Simulation summary

HSE06 on r2SCAN geometries gives an O atom (bonded to 1 In, 1 Ga and 1 Zn at 1.82 to 2.05 Å) in amorphous InGaZnO4 of low density (5.24 g/cm³) (defect-free, quenched sample 7) (remark: such values missed their lab check; a learned potential made the glass) a C_Q(¹⁷O) of 5.08 MHz.